Calculated properties

According to r2SCAN meta-GGA, Ni$_5$Ru$_4$ in I4/mmm (same cell size and shape as Ru$_4$Ir$_5$) has an average nearest-neighbor distance ⟨d$_{NN}$⟩ of 2.652 Å and a mean bond length between the Ni site and its 12 nearest neighbours of 2.708 Å.
At the r2SCAN meta-GGA level, antipolar orthorhombic O$_2$Zr (applied [010]–[001] shear of +1.5%) shows an average nearest-neighbor distance ⟨d$_{NN}$⟩ of 2.087 Å, a shortest Zr–X distance (X in the first shell) of 2.047 Å and a distance from Zr to its farthest first-shell neighbor of 2.242 Å.
According to r2SCAN meta-GGA, ZrTiIr6 in Fm-3m (+1.6% uniaxial strain along [001], other dimensions held) has an average nearest-neighbor distance ⟨d$_{NN}$⟩ of 2.765 Å, a shortest Ir–X distance (X in the first shell) of 2.765 Å and a distance from Ir to its farthest first-shell neighbor of 2.787 Å.
At the HSE06+D3 level, Sb2Se2Te in R-3m (+2% uniaxial strain along [11-20], other dimensions held) shows an average nearest-neighbor distance ⟨d$_{NN}$⟩ of 2.852 Å, a shortest Te–X distance (X in the first shell) of 3.137 Å and a distance from Te to its farthest first-shell neighbor of 3.141 Å.
At the HSE06 hybrid DFT level, Ag$_2$GeS$_2$Se$_2$Zn in Fmm2 (same cell size and shape as Ag$_2$CdGeS$_2$Se$_2$) shows an average nearest-neighbor distance ⟨d$_{NN}$⟩ of 2.410 Å and a mean bond length between the Zn site and its 4 nearest neighbours of 2.521 Å.
At the r2SCAN meta-GGA level, LaScAl2O6 in P4/mmm (+1.5% shear strain between [100] and [001]) shows an average nearest-neighbor distance ⟨d$_{NN}$⟩ of 1.996 Å, a shortest Sc–X distance (X in the first shell) of 2.555 Å and a distance from Sc to its farthest first-shell neighbor of 2.621 Å.
According to r2SCAN meta-GGA, Ba2Y2O5 in P21/c (on the lattice of Ba2Bi2O5) has an average nearest-neighbor distance ⟨d$_{NN}$⟩ of 2.348 Å and a mean bond length between the Y site and its 4 nearest neighbours of 2.254 Å.
According to r2SCAN meta-GGA, Cd$_3$SSe$_4$Sn$_2$ in R3m (same cell size and shape as Cd$_3$Zn$_2$SSe$_4$) has an average nearest-neighbor distance ⟨d$_{NN}$⟩ of 2.549 Å and a mean bond length between the Sn site and its 4 nearest neighbours of 2.735 Å.